Computed values

Formula & Symmetry & System & experiment & Functional & Result \\
\hline
CaHfO3 & R-3 & - & - & HSE06 & volume 13.5 Å³ per atom \\
BaMg(CO3)2 & R-3m, no. 166 & - & BaMg(CO3)2 (norsethite): density = 3.84 g/cm³ & r2SCAN & density 3.86 g/cm³; energy above competing phases 2 meV/atom; cohesive energy 5.93 eV/atom \\
LaCrIrO6 & P312, no. 149 & - & - & r2SCAN+U & largest atomic moment 2.22 μB; magnetisation 0.00 T; lead of parallel spins over the best other order -206 meV per magnetic atom \\
Li3CaF5 & Cmcm, no. 63 & - & - & r2SCAN & bulk modulus 69 GPa \\
Rb2MnV2O6Cl2 & Cm, no. 8 & - & - & r2SCAN+U & volume 19.0 Å³ per atom \\
KTaF6 & F-43m, no. 216 & - & - & r2SCAN+rVV10 & net magnetic moment 0.00 μB per atom \\
Cs2BaS2 & Ibam, no. 72 & - & - & r2SCAN+rVV10 & formation energy -1.60 eV per atom \\
EuMgPBr & P63mc & - & - & r2SCAN+rVV10 & density 4.40 g/cm³; energy above competing phases 90 meV/atom; cohesive energy 3.82 eV/atom \\
MoO3 & R3c, no. 161 & - & MoO3 (Pnma): formation enthalpy = -180 kcal/mol, or -1.95 eV/atom & r2SCAN & formation energy -2.06 eV per atom \\
ThUOs2B6 & P-6m2, no. 187 & - & - & PBE & formation energy -0.49 eV per atom \\
YSb(BO3)2 & P-1, no. 2 & treated as non-magnetic & - & PBE & formation energy -2.44 eV per atom \\
U2CN & R-3m, no. 166 & - & - & r2SCAN & largest atomic moment 1.24 μB; magnetisation 0.57 T; size of the spin polarisation at Fermi level 36 %; lead of parallel spins over the best other order 17 meV per magnetic atom \\
VCrC2 & R-3m & - & - & r2SCAN & density 5.93 g/cm³; energy above competing phases 93 meV/atom; cohesive energy 6.06 eV/atom; states at Fermi level 0.31 per eV per atom \\
UNi & Fd-3m & - & - & r2SCAN & formation energy -0.29 eV per atom \\
Tl2S & P31m & - & Tl2S (R-3): band gap = 1.0 eV (approximate) & HSE06 & computed band gap 1.35 eV \\
LuAlO3 & Imma, no. 74 & treated as non-magnetic & - & r2SCAN & formation energy -3.56 eV per atom \\
RbGeBr3 & P4/mbm, no. 127 & - & - & r2SCAN+rVV10 & density 4.11 g/cm³; energy above competing phases 21 meV/atom; cohesive energy 3.04 eV/atom \\
Ca2Mn2SbAs3 & Imm2 & - & - & r2SCAN+rVV10 & volume 22.0 Å³ per atom \\
Lu3Mg2ZnGa3 & Amm2 & - & - & r2SCAN & formation energy -0.54 eV per atom \\
GdTaO4 & P2/c, no. 13 & - & - & HSE06 & computed least direct gap 6.08 eV \\
LiMgPt2 & P4/mmm, no. 123 & treated as non-magnetic & - & r2SCAN & density 12.08 g/cm³; cohesive energy 4.40 eV/atom; states at Fermi level 0.28 per eV per atom \\
KLi2Eu2H6 & I4/mmm, no. 139 & - & - & r2SCAN & net magnetic moment 1.36 μB per atom \\
Ir2PdB3 & P6_3/mmc, no. 194 & - & - & r2SCAN & bulk modulus 251 GPa \\
ilmenite-type NaMnCl3 & - & u: 6.2, double counting: following, kelvin: 600 & - & PBEsol+DMFT at 600 K with U = 6.2 eV, paramagnetic & paramagnet's largest lasting local moment along one axis by DMFT 4.9 μB; largest instantaneous local moment along one axis by DMFT 4.88 μB \\